Calculated properties

r2SCAN+rVV10 predicts that WF6 adsorbed on amorphous InGaZnO4 with 6.9 OH per nm² (coverage 0.86 per nm², intact) (remark: one small patch, and a learned potential made the glass; the surface is metastable, as it has a lower form; a bond of the surface opens) has a shortest F_ads–In_surf bond distance of 2.20 Å, a shortest W_ads–O_surf bond distance of 1.78 Å, a shortest H···F hydrogen-bond distance (surface O-H donor) of 1.67 Å and a maximum adsorption-induced W–F bond length change of 0.222 Å.